Calculated properties

According to r2SCAN, Li6CoO4 (P42/nmc) has a largest spin moment on one atom of 2.471 μB.
According to HSE06, a Tl-on-In substitution in MnCuIn2S4 (#121) (substitution level 1/8) has a largest spin moment on one atom of 4.431 μB.
According to HSEsol, the BiMnSe2Br (010) surface (#62) (8.0 Å thin film) (remark: not the ground state) has a largest spin moment on one atom of 4.582 μB.
At the PBEsol level, the TbSeO3Cl (010) surface (#62) (7.0 Å thin film) shows a largest spin moment on one atom of 5.789 μB.
At the HSE06 level, AlFe3 (#139) shows a largest spin moment on one atom of 2.901 μB. Measurements on AlFe3 (D03, Fm-3m) find an ordered moment of 1.46 μB (for Fe, Fe1 site).
According to HISS, a 2D sheet of SnVS4 (#31) (2-layer slab) has a largest spin moment on one atom of 1.074 μB.
At the HSE06 level, ZnPrSbO (#129) shows a largest spin moment on one atom of 1.893 μB.
According to r²SCAN+rVV10, the VRb2Se5 (001) surface (#5) (4.9 Å thin film) (remark: not the ground state) has a largest spin moment on one atom of 1.087 μB.
At the PBEsol+SOC level, Pt2Nd2O7 (#227) (remark: doubtful) shows a largest spin moment on one atom of 2.767 μB and a largest orbital moment on one atom, in size of 1.836 μB.
According to r²SCAN+rVV10, the HNiOCl (11-20) surface (#186) (8.3 Å thin film) has a largest spin moment on one atom of 1.656 μB.
At the DD-RSH-CAM level, a Sr-on-Rb substitution in Rb2AsH (#63) (substitution level 1/16) shows a largest spin moment on one atom of 0.020 μB.
At the HISS level, the Ga4Mn3 (10-11) surface (#166) (3.5 Å thin film) shows a largest spin moment on one atom of 4.348 μB.
At the PBEsol level, the CrCeS3 (010) surface (#62) (3.7 Å thin film) shows a largest spin moment on one atom of 1.923 μB.
At the PBEsol+SOC level, NiO (R-3m) shows a largest spin moment on one atom of 1.261 μB and a largest orbital moment on one atom, in size of 0.123 μB. As measured, it has an ordered moment of 1.8 μB (NaCl type, rhombohedrally distorted, for Ni).
According to r2SCAN, SnMnF6 (#2) has a largest spin moment on one atom of 4.427 μB.
At the HISS level, Ag2Cr2SbS6 (#12) shows a largest spin moment on one atom of 2.933 μB.